- rutile SnO2 (P42/mnm), Mn on Sn's site, charge 0, spin 3/2, about D2h symmetry, nucleus: Sn with 6 O at 2.05 to 2.08 Å, 3.15 Å from the atom with the most spin, mean of 2 alike: DD-PBE0 on HSE06 geometries (remark: the isotropic part lacks core polarization) a_iso(¹¹⁹Sn) -97.7 MHz, anisotropic ¹¹⁹Sn hyperfine coupling constant b (A∥ = a + 2b) -3.19 MHz